1. glassy InGaZnO4, O atom (of those within 4 Å) whose 1s level changes most at an O vacancy (charge +2): r²SCAN with a full core hole (remark: such values missed their lab check; a learned potential made the glass; some sites include a lasting rearrangement of the glass) mean O K-edge absorption onset over 71 sites (cross-section threshold 0.25 Mb, 1 eV broadening, calibrated to the measured ZnO peak) 531.89 eV, min E_onset of the O K edge (71 sites, σ_abs = 0.25 Mb, broadening 1 eV, aligned to exp. ZnO peak) 530.88 eV, photon energy at which the O K-edge absorption cross-section rises to 0.25 Mb (highest of 71 sites, 1 eV broadening, calibrated on the experimental ZnO peak) 532.91 eV, 1σ scatter of the O K-edge XAS onset over 71 sites 0.45 eV, O K-edge absorption onset averaged over the 5 sites bonded to 2 In and 1 Ga (0.25 Mb threshold, 1 eV broadening, calibrated to the measured ZnO peak) 531.38 eV